Simulation summary

crystal & symmetry & case & theory & result \\
\hline
In$_2$Te$_3$ (indium(III) telluride) & #166 & 2D form, layer count 2 & PBE+D3(BJ) & vacuum work function 5.18 eV \\
Fe7Co & Im-3m & - & PBEsol & spin polarisation near the Fermi level 18.73 %; highest spin moment of any atom 2.438 μ_B \\
HfNbO4(1 0 0) surface & Pmmn & 3.6-Å-thick slab & r2SCAN+SOC & calculated electronic band gap 0.00 eV \\
SSeSn & #1 & 2D form, layer count 2 & PBE+D3(BJ) & cleavage energy 0.35 J m-2 \\